Simulation summary

Cd<sub>2</sub>Cu<sub>2</sub>Sr<sub>3</sub>P<sub>4</sub> (space group P-3m1) by HSE06 → calculated energy gap 1.0 eV
La3MgNi8 (space group R3m) by r²SCAN → calculated energy gap 0.0 eV